| compound | space group | case | method | d$_{NN}$(Mo–Sb) at q = +1 [Å] | off-centre displacement of the Mo atom at charge +1 [Å] | d$_{NN}$(Mo–Sb) at q = 0 [Å] | off-centre displacement of the Mo atom at charge 0 [Å] | d$_{NN}$(Mo–Sb) at q = -1 [Å] | off-centre displacement of the Mo atom at charge -1 [Å] |
|---|---|---|---|---|---|---|---|---|---|
| ordered Ga$_{0.5}$Al$_{0.5}$Sb | #115 | Mo dopant on an Al site, an ordered alloy | DD-RSH-CAM | 2.67 | 0.07 | 2.69 | 0.13 | 2.71 | 0.05 |